We ran r2SCAN+D3(BJ) on CuAgZnGeS4 (space group I-4) (+3.38% shear strain between [110] and [001]) and found that its energy relative to the unstrained cell is 2.508 meV/atom and its shear stress is 1.214 GPa.
We ran PET-OMAD-S (machine-learned potential) on GaB₂NSb₂ (space group P3m1) and found that its lowest optical phonon at the zone centre (negative if imaginary) is 61.07 cm⁻¹.
When TiAu2Zn (space group P4/mmm) is calculated with MACE-MPA-0 (machine-learned potential), the volume is 16.7 Å³/atom.
We ran DFT (r2SCAN) on MnAu₅ intermetallic (space group P6̄2m) and found that its lattice constant a is 5.000 Å, its lattice constant c is 4.778 Å, its density is 16.69 g/cm³, its mean distance to the nearest neighbour is 2.858 Å, its shortest distance from Mn to its first shell of neighbours is 2.887 Å and its longest distance from Mn to its first shell of neighbours is 2.894 Å.
When ZrHfCTe (space group P6₃mc) is calculated with hybrid DFT (HSE06), the density of states within about 0.2 eV of the Fermi level is 0.191 states/eV per atom.
We ran DFT (r2SCAN) on BeCdSe2 (space group Cm) (at 1.5 GPa) (remark: without LO-TO splitting) and found that its top optical phonon is 510 cm-1.
When Ag2PbO2 (space group C2/c) (+2.4% biaxial strain in the (010) plane, other dimensions held) is calculated with DFT (PBEsol), the lowest optical phonon at the zone centre (negative if imaginary) is 37.10 cm⁻¹, the mean electronic relative permittivity is 7.897 and the long-wavelength refractive index (mean over directions) is 2.810.
When Zn₂CaCs₂Se₃S (space group Cm) is calculated with DFT (r2SCAN) (remark: doubtful), the hole mass (harmonic mean over directions) is 0.735 m_e.